Computed values

Crystal & Symmetry & Case & Theory & Result \\
\hline
InGaSSe & Cm & sheet, 2 layers & rev-vdW-DF2 & hole effective mass m_h* harmonically averaged over directions 2.462 m_0 \\
(101)-oriented Ti5AlPb2 surface & I4/mcm & film thickness 4.6 Å & DFT-PBEsol & calculated band gap E_g 0.00 eV \\